a-SiCN:H (21 at.% H, Si₄₆N₃₂C₂₆H₂₈), reaction Si-H + HCl → Si-Cl + H2 of one molecule with one Si-H bond, at one 1.5 Å bond picked as typical, with the attacked Si bonded to H at 1.50, C at 1.78, C at 1.82 and C at 1.97 Å, and the leaving H to 1 Si by rev-vdW-DF2 on r²SCAN+rVV10 geometries (remark: the same calculation in r2SCAN+rVV10 missed its lab check on reaction energies; the glass is a bond-switching model; this glass's gap and easiest reactions may be those of defects) => reaction energy (relative to the gas-phase molecule and pristine glass, by-product in the gas phase, negative if exothermic) -0.99 eV
BHOC(CH₃)(CHC(CH₃)(O))* → acac* + BH* on Pt(111), acac: acetylacetonate by rev-vdW-DF2 (remark: not checked against measurements) => ΔE_rxn (species adsorbed separately) 0.52 eV
otherwise clean Si(001)-2×1, reaction CH3* + H* → CH4(g) (recombinative desorption) at facing atoms of two dimer rows (Si-CH3 and Ge-H), 2.36 nm² cell by RPBE//r²SCAN+rVV10 (remark: not checked against measurements; a bare dimer is flat rather than buckled in some state) => reaction energy ΔE with the products at infinite separation 0.40 eV
reaction Ir(CH2CH)(C2H4)(acac)* → Ir(C2H4)(acac)* + CH2CH* on Ir(100), acac: acetylacetonate by optB88-vdW//rev-vdW-DF2 (remark: this method puts whole depositions too far uphill) => ΔE_rxn (species adsorbed separately) -0.28 eV
a-Ga₂O₃, reaction Ga-O + HF → Ga-F + H-O of one molecule with one Ga-O bond, at one 1.84 Å bond picked as typical, with the attacked Ga bonded to 5 O, and the leaving O to 3 Ga at angles of 99° and 129° to the bond by r²SCAN on r²SCAN+rVV10 geometries (remark: the same calculation in r2SCAN+rVV10 missed its lab check on reaction energies; a learned potential made the glass; other bonds change too; the search is unsure in glasses with a metal; the attacked bond doesn't fully break) => Δ_rE relative to the infinitely separated molecule and glass, negative if exoergic -0.41 eV
the reaction CH2CHCH2* → CH2CHCH* + H* on Ni-terminated δ-Ni2Si(100) (axes b < a < c) precovered with 11.5 Si per nm², 1.05 nm² cell by rev-vdW-DF2 (remark: not checked against measurements; the surface itself rearranges; the layer rearranges into a higher form than its reference, and a lower one may exist) => ΔE_rxn (species adsorbed separately) 0.26 eV
CH₃CCHC* → CH₂CCHC* + H* on the Sc/Si-terminated ScSi(010) surface (lattice constants c < a < b) by r²SCAN+rVV10//rev-vdW-DF2 (remark: not checked against measurements) => ΔE_rxn (species adsorbed separately) 0.50 eV
the reaction Rh(MeCp)* → Rh(cyclo[C(CH2)CHCHCHCH])* + H* on Rh(211) precovered with 5.6 O per nm², 1.07 nm² cell by RPBE//rev-vdW-DF2 (remark: this method puts whole depositions too far uphill; the search may have missed a lower arrangement of the layer) => ΔE_rxn (species adsorbed separately) 0.06 eV
reaction Cu(hfac)(cod)* → Cu(cyclo[CCH2CH2CHCHCH2CH2CH])(hfac)* + H* on Al-terminated θ-CuAl2(001), cod: 1,5-cyclooctadiene, hfac: hexafluoroacetylacetonate by optB88-vdW//rev-vdW-DF2 (remark: this method puts whole depositions too far uphill; a bond is so stretched that an adsorbate may be little more than its pieces; the surface itself rearranges) => ΔE_rxn (species adsorbed separately) -0.38 eV
otherwise H-passivated Ge(001)-2×1 surface, reaction Br* + H* → HBr(g) (recombinative desorption) at the two atoms of one dimer (Ge-Br and Sn-H), 2.56 nm² cell by RPBE//r²SCAN+rVV10 (remark: not checked against measurements) => reaction energy ΔE_r to the isolated products 1.20 eV, pre-desorption reaction energy (to adsorbed products) 1.22 eV, energy cost of desorbing the gaseous product from the surface -0.02 eV
clean (110) facet of GaP, etch step *PH2 + *PH → *P + PH3(g) (PH3 forming from PH2 and a neighbouring PH; once the site has reacted with 3 HCl), 1.25 nm² cell by r²SCAN+rVV10 (remark: not checked against measurements; the initial surface may have a lower form; the product's form varies between like surfaces) => energy of reaction to form the isolated products 2.28 eV, reaction energy to the pre-desorption adsorbed state 1.25 eV
the reaction SiF2N(CH3)2* → N(CH3)2* + SiF2* on Si-terminated Mo5Si3(110) by r²SCAN+rVV10//rev-vdW-DF2 (remark: not checked against measurements) => ΔE_rxn (species adsorbed separately) -0.16 eV
monoclinic HfO₂(1̄11) with hydroxyl coverages of 2.3 OH/nm² (terminal) and 2.3 OH/nm² (bridging), reaction O-H* + Sb(OEt)3 → O-Sb(OEt)2* + EtOH (first ligand exchange), 1.31 nm² cell by HSE06-D3(BJ)//r²SCAN+rVV10 (remark: not checked against measurements) => E_rxn at the most stable site found (separated products vs. separated reactants) -1.97 eV
dissociation of adsorbed H₂O into adsorbed OH and H on Mo(110) at an EtCp precoverage of 2.3 nm⁻², 1.75 nm² cell by r²SCAN+rVV10//rev-vdW-DF2 (remark: not checked against measurements) => ΔE_rxn (species adsorbed separately) -1.72 eV
the reaction COOH* → CO* + OH* on Al-terminated Ni2Al3(10-11) by optB88-vdW//rev-vdW-DF2 (remark: not checked against measurements) => ΔE_rxn (species adsorbed separately) -1.09 eV
the reaction CO2* → CO* + O* on Al-terminated D023-ZrAl3(110) by RPBE//rev-vdW-DF2 (remark: not checked against measurements) => ΔE_rxn (species adsorbed separately) -1.13 eV